Formula  Space group  Case  Theory  Remark  Result
B2 VRu  -  -  GGA-PBEsol  -  density of states within about 0.2 eV of the Fermi level 1.549 states/eV per atom; mean Fermi velocity 3.111 10⁵ m/s; Drude plasma energy (mean over directions) 6.010 eV; resistivity times mean free path, ρλ (mean over directions) 5.051 10⁻¹⁶ Ω m²
tetragonal Ni2AsBr  P-4m2, No. 115  -  WC  doubtful  elastic constant C11 111.3 GPa; elastic constant C12 43.59 GPa; elastic constant C13 83.86 GPa; elastic constant C33 215.2 GPa; elastic constant C44 -9.82 GPa
trigonal VSnS4  P3m1, No. 156  biaxial ε∥ = -0.75%, (0001) plane  MACE-MPA-0+D3(BJ) (machine-learned potential)  -  energy relative to the unstrained cell 1.100 meV/atom; mean in-plane stress, positive in tension -1.227 GPa
SnS2  I-42d  +3.6% shear strain between [001] and [110]  LDA  -  electron effective mass 0.21 electron masses